Simulation summary

Sn<sub>2</sub>PbSrO<sub>6</sub> [P4<sub>2</sub>/mcm] by r²SCAN → effective mass of electrons 0.45 m_0
CBr3F [Pnma], at 3 GPa by GLLB-SC (remark: doubtful) → effective mass of electrons 3.08 m_0